isotropic Eliashberg theory in PBEsol, with spin-orbit coupling gives the palladium bismuth telluride Pd3Bi5Te (P3m1) a superconducting temperature by isotropic Eliashberg theory, with spin-orbit coupling of 0.3 K.